Calculated properties

formula & symmetry & functional & remark & mixing energy relative to S and Te in the P3121 structure [meV atom⁻¹] \\
\hline
Te2S & No. 5 & PBE+D3 & doubtful: it includes the strain energy of another functional's geometry & 21.41 \\